crystal	theory	shortest C–Al bond length between adsorbate and surface [Å]	shortest N–Al bond length between adsorbate and surface [Å]	d_max(C-N) within the adsorbate [Å]
CH3N(CH)CH2 adsorbate on NiAl(100), Al-terminated	rev-vdW-DF2	2.00	2.08	1.52